Calculated properties

HfTi2Al2 [P4/mbm] by DFT-r2SCAN => mean Bader basin volume (Hf) 20.5 Å³, mean Bader basin volume (Ti) 13.2 Å³, mean Bader basin volume (Al) 20.9 Å³
CsCoTiSe3 [P21/m] by DFT-HSE06 => calculated band gap 0.9 eV
Zr3Te4 [C2/m] by r²SCAN+rVV10 => states at Fermi level with spin-orbit coupling 0.51 per eV per atom
Sr3Mg2Sb4 [C2/m] by r²SCAN+rVV10 => absorption of a small sphere in water (400 to 700 nm) 5.1 μm²/μm³, absorption of a small sphere in water (700 to 1350 nm) 1.0 μm²/μm³
AgCoF5 [C2/c] by r²SCAN+U => hole mass (at 3° from c) 2.0 m_e, hole mass (along b) 2.5 m_e, hole mass (at 3° from the normal to the bc plane) 3.9 m_e
Cs3AuSe2 [R-3c] by r²SCAN+rVV10 => bulk modulus 17 GPa
Ba8Bi3SbBr4 [R-3m] by r²SCAN+rVV10 => formation energy -1.7 eV/atom
TlCu4Se3 [P4/mmm] by DFT-r2SCAN => calculated band gap with spin-orbit coupling 0.00 eV